First-principles data

[HSE06] NaCdAs (space group F-43m, no. 216): theoretical min. direct gap = 0.21 eV
[diffusion Monte Carlo on cohesion (with LDA's fixed nodes)] chalcopyrite MgSiP2: atomisation energy per atom calculated with diffusion QMC = 3.776 eV atom⁻¹
[r2SCAN+D4] C6N4 (space group P21/c, no. 14): net magnetization = 0.00 Bohr magnetons per atom
[derived from r2SCAN and from diffusion Monte Carlo on cohesion (with LDA's fixed nodes)] Y3AlO6 (space group Cmc21, no. 36): cohesive energy per unit volume from diffusion Monte Carlo = 0.546 eV/Å³